First-principles data

When La4Ir [I4_1/amd, tetragonal] is calculated with PBEsol, the formation enthalpy is -0.3 eV atom⁻¹.
When Nd3MnBi5 [P63/mcm] is calculated with r2SCAN+rVV10 (remark: 4f moments left out), the net magnetic moment μ is 0.4 μ_B/atom.